Calculated properties

LiIrIn2 (space group Fm-3m)
functional: vdW-DF
stiffness matrix element C44: 55.45 GPa
Poisson's ratio (Voigt–Reuss–Hill average): 0.345
longitudinal wave speed cL in a polycrystal: 3.662 km s⁻¹
polycrystalline transverse sound velocity: 1.782 km s⁻¹
Debye temperature from elastic wave velocities: 225.8 K